Crystal & System & Method & Remark & Quadrupole coupling C_Q of ¹⁷O [MHz] \\
\hline
InGaZnO4 (amorphous, low density, 5.53 g/cm³) & O atom (bonded to 1 In, 1 Ga and 2 Zn; 2.84 Å from the defect) at interstitial H (charge +1; as a hydroxyl; nearest metals Zn at 2.4 Å, Ga at 2.5 Å, Ga at 2.5 Å, In at 2.6 Å and In at 3.0 Å) & HSE06 on r2SCAN geometries & such values missed their lab check; a learned potential made the glass & 1.88 \\